Sb-substituted InGaZnO4 (R3m, 25% of the Zn sublattice, 3.1×10²¹ cm⁻³), non-SOC calculation, crystal with distinct Ga and Zn layers, ordered array of charge-neutral dopants, local symmetry Cs, undoped lattice constants from r2SCAN | HSE06 on r²SCAN geometries (remark: not checked against measurements) | shift on doping of the lowest level into which the conduction band edge splits: -2.118 eV | spectral weight of the lowest level into which the conduction band edge splits: 44 % | shift on doping of the second-lowest level into which the conduction band edge splits: 0.627 eV | spectral weight of the second-lowest level into which the conduction band edge splits: 52 %